{"compound": "α-cristobalite SiO₂ (101) with silanol number αOH = 4.9 nm⁻² (single silanols)", "system": "Zr atom (in C12H29O4Zr; bonded to 4 O, and to 2 O of the surface) of reacted Zr(OiPr)4 (turned into C12H29O4Zr (with H from the slab, on O)), at a coverage of 0.61/nm²", "method": "r2SCAN on r2SCAN+rVV10 geometries", "remark": "other products may be lower", "atoms-in-molecules (AIM) charge on Zr in the ground state [e]": 2.65, "q_Bader(Zr) with the core hole (hole charge included) [e]": 2.70, "adsorbate Bader electron gain in the core-hole state (overstates charge transfer)": 0.20}
{"compound": "A-La₂O₃", "system": "lanthanum vacancy neighboring a zirconium substitutional on lanthanum (V_La–Zr_La), charge -2, atom: Zr with 5 O at 2.00 to 2.17 Å, part of the defect", "method": "r2SCAN", "QTAIM atomic charge of Zr in the ground state [e]": 2.53}
{"compound": "baddeleyite (ZrO₂)", "system": "aluminum substitutional on zirconium neighboring an aluminum substitutional on zirconium (Al_Zr–Al_Zr), charge 0, atom: Zr with 6 O at 2.00 to 2.26 Å, 3.6 Å from the defect", "method": "r2SCAN", "QTAIM atomic charge of Zr in the ground state [e]": 2.62, "change in Zr Bader charge relative to the perfect crystal [e]": -0.04}
{"compound": "Mo3Al", "space_group": "Pm-3n", "system": "Zr migration by the vacancy mechanism, on Mo's site, paired with a vacancy of Mo", "method": "r2SCAN", "QTAIM (Bader) net atomic charge of Zr at the saddle point [e]": 1.07, "Zr magnetic moment at the saddle point [μB]": 0, "relaxation volume at the saddle point [Å³]": 5.9, "closest Zr-Mo contact in the saddle-point configuration [angstrom]": 2.54, "closest Zr-Al contact in the saddle-point configuration [angstrom]": 2.77}
{"compound": "one excess Zr atom in hydrogenated a-SiCN at 39 at.% H", "system": "charge state +1, averaged over the lowest-energy site in each cell", "method": "r2SCAN", "remark": "the glass is a bond-switching model", "Bader partial charge of zirconium [e]": 2.00, "net magnetic moment (spin) [μB]": 1}